Computed values

free-standing 2H-WSe2 monolayer with Zn at the W site by rev-vdW-DF2 (remark: not checked against measurements) -> formation energy when neutral (from hcp Zn and bcc W) 4.08 eV
free-standing 2H-MoS2 monolayer with Ni at the Mo site by rev-vdW-DF2 (remark: a lower bound, as the guest's own compounds aren't counted; not checked against measurements) -> formation energy when neutral (Mo-rich, with Ni from fcc Ni) 4.57 eV, formation energy when neutral (S-rich, with Ni from fcc Ni) 1.90 eV